DFT results

Formula & Space group & Method & Result \\
\hline
Ba$_2$ZrSe$_4$ & P4$_2$/ncm & r²SCAN+rVV10 & mass per unit volume 5.16 g/cm^3; decomposition energy (negative if stable) 43 meV atom⁻¹; atomization energy per atom 5.09 eV atom⁻¹ \\
MoReB & Fmmm & r2SCAN & mass per unit volume 13.78 g/cm^3; atomization energy per atom 6.76 eV atom⁻¹; total DOS at the Fermi energy 0.56 per eV per atom \\
LaOsSi & P4/nmm & r2SCAN & mass per unit volume 9.07 g/cm^3; decomposition energy (negative if stable) -39 meV atom⁻¹; atomization energy per atom 6.28 eV atom⁻¹; total DOS at the Fermi energy 0.72 per eV per atom \\
Li$_4$WO$_5$ & I4/m & r2SCAN & mass per unit volume 5.56 g/cm^3; decomposition energy (negative if stable) 39 meV atom⁻¹; atomization energy per atom 5.20 eV atom⁻¹ \\